Computed values

At the r²SCAN+rVV10 level, a 10-cation-layer free-standing slab of F-43m zinc blende GaN bounded by (110) faces (2×2 slab with HF adsorbed on both sides, 3 per 57 Å² on each, indexed to a 4.5 × 4.5 × 4.5 Å cell) (remark: not checked against measurements) shows a cation interlayer distance d_1,2, counted from the surface and averaged over the two sides of the slab of 1.536 Å, a cation interlayer distance d_2,3, counted from the surface and averaged over the two sides of the slab of 1.604 Å, a cation interlayer distance d_3,4, counted from the surface and averaged over the two sides of the slab of 1.584 Å, a cation interlayer distance d_4,5, counted from the surface and averaged over the two sides of the slab of 1.592 Å and a cation interlayer distance d_5,6, counted from the surface and averaged over the two sides of the slab of 1.589 Å.